Calculated properties

Q: What does HSE06 hybrid DFT give for Al-site In (InAl) in Al2GaLa5 (I4/mcm) (1 of 8 replaced)?
A: The density of states within about 0.4 eV of the Fermi level is 0.805 states/eV per atom.